We ran HSE06 (partly with r²SCAN force constants) + T-matrix on N substituting for O in indium gallium zinc oxide (R3m) (ordered arrangement assumed, charge q = -1, O-site local environment: 3 × Ga, 1 × Zn) (remark: not checked against measurements; the defect's scattering is probably a little low; a charged defect's resonance can depend on the cell's size; the real, disordered material conducts heat much less well) and found that its lowest resonance frequency of phonon scattering from scattering phase shifts, sharp and broad resonances alike is 2.5 THz.